Simulation summary

At the PET-MAD-S 1.6 (machine-learned potential) level, ZrWSn2S8 (C2/m) shows a bulk modulus B_0 of 38 GPa.